r2SCAN+rVV10 predicts that Ca3SiO4I2 (No. 2) has a largest acousto-optic figure of merit for longitudinal sound of 16.61 10⁻¹⁵ s³/kg and a largest Brillouin figure n⁷p²/ρv of 296 10⁻⁹ m² s/kg.
r2SCAN+rVV10 predicts that In5S5Br (Pmn21) has a largest acousto-optic figure of merit for longitudinal sound of 157.96 10⁻¹⁵ s³/kg, a largest Brillouin figure n⁷p²/ρv of 3070 10⁻⁹ m² s/kg, a change of the mean refractive index with pressure of 44.31 10⁻³ per GPa and a largest stress-optic coefficient of 13.64 per TPa.